DFT results

- C<sub>14</sub>H<sub>10</sub>Hg<sub>2</sub>S<sub>2</sub> [P-1]: HSE06 calculated smallest direct gap 2.42 eV, calculated energy gap including spin-orbit interaction 2.35 eV, calculated direct gap E<sub>g</sub>,dir with spin-orbit coupling included 2.41 eV
- BaSrNI [R-3m]: HSE06 calculated smallest direct gap 2.36 eV, calculated energy gap including spin-orbit interaction 2.35 eV, calculated direct gap E<sub>g</sub>,dir with spin-orbit coupling included 2.35 eV
- 3R-WS<sub>2</sub>: GW (G0W0@r²SCAN) calculated smallest direct gap 2.32 eV, quasiparticle renormalization factor Z at the VBM 0.77, spectral weight of the quasiparticle peak at the CBM 0.78, calculated energy gap including spin-orbit interaction 1.44 eV, calculated direct gap E<sub>g</sub>,dir with spin-orbit coupling included 2.06 eV; vs measured: smallest direct gap 2.06 eV (3R, 77 K, A exciton transition energy, exciton binding not added), optical gap 2.07 eV (3R)
- Cu<sub>4</sub>OF<sub>6</sub> [P1]: HSE06 calculated smallest direct gap 4.13 eV